Simulation summary

We ran HISS on stannite-type CuZn$_{2}$InS$_{4}$ and found that its calculated band gap E$_{g}$ is 2.58 eV.